Simulation summary

With rev-vdW-DF2//r2SCAN+rVV10, we obtain for the etch step (*N)2(*NH)Si(OH) + H2O(g) + H2O(g) → (*N)(*NH)Si(OH)2 + *NH + H2O(g) (H2O breaking the Si-N back bond (to *N), with a second H2O as the proton's relay) on β-Si3N4(0001) with 6.0 NH2 and 6.0 NH per nm² (1.50 nm² cell) (remark: not checked against measurements) an E(slab with both reactants co-adsorbed) − E(slab) − ΣE(isolated molecules) of -1.01 eV, a reaction energy ΔE<sub>r</sub> (free reactants → free products) of 1.03 eV, a ΔE on going from isolated reactants to isolated products at the preferred site among those tested of 0.14 eV and a reaction energy ΔE<sub>r</sub> (free reactants to adsorbed products, desorption excluded) of 0.72 eV.